First-principles data

Hf2NiSi (P21/m) by DFT-r2SCAN → lightness (L*) 73, CIELAB red-green coordinate a* 5, CIE 1976 b* coordinate 6, chroma (C*_ab) 8
C9H9N5O (P-1) by r²SCAN+rVV10 → hole mass 17° off [011] 8.1 m_0, hole mass 18° off [11−1] 9.2 m_0, hole mass 22° off [1−11] 23 m_0